| compound | case | method | remark | r(C···O) of the scissile bond in the transition structure [Å] | abs(ν_imag) at the TS, rigid slab [1/cm] | net adsorbate charge at the transition state from Bader analysis [e] | ZPE correction to E_a,fwd [eV] |
|---|---|---|---|---|---|---|---|
| HCHO* → CH₂* + O* on Mo(110) precovered with 10.7 F/nm² | 1.12 nm² cell | rev-vdW-DF2 | the layer has a lower arrangement that the search missed; the layer rearranges into a higher form than its reference, and a lower one may exist | 1.87 | 513 | -1.05 | -0.06 |